Calculated properties

DFT-PBE run on CoPtNi6Si4 (space group Pm), +0.8% uniaxial strain along [010] finished: average volume per atom = 11.5 Å³/atom
DFT (LDA) run on ZnO (space group P63/mmc) (remark: doubtful: it includes the strain energy of another functional's geometry) finished: energy relative to the P42/mnm phase = 261.9 meV/atom
CHGNet 0.3.0 (machine-learned potential) run on Ca3In (space group Fm-3m), (111) plane strained biaxially by -0.75% finished: average volume per atom = 32.1 Å³/atom
DFT-PBEsol run on Y3Sc2InN6 (space group Cm), (001) plane strained biaxially by -2% finished: average volume per atom = 12.7 Å³/atom